First-principles data

Calculations on YInAl₂O₆ (R32) with GGA-PBE (remark: doubtful: it includes the strain energy of another functional's geometry) yield a formation energy referenced to the R-3c phases of YAlO₃ and InAlO₃ of 12.15 meV per atom.